Computed values

tetragonal molybdenum disilicide (space group I4/mmm), C11b-type structure, compressive loading in the [001] direction, uniaxial stress state; DFT (r2SCAN); d(Mo–Si) of the most stretched bond at compressive strain εc = 0%: 2.605 angstrom; d(Mo–Si) of the most stretched bond at compressive strain εc = 0.8%: 2.603 angstrom; d(Mo–Si) of the most stretched bond at compressive strain εc = 2%: 2.600 angstrom; d(Mo–Si) of the most stretched bond at compressive strain εc = 4%: 2.596 angstrom; d(Mo–Si) of the most stretched bond at compressive strain εc = 6%: 2.592 angstrom; d(Mo–Si) of the most stretched bond at compressive strain εc = 8%: 2.588 angstrom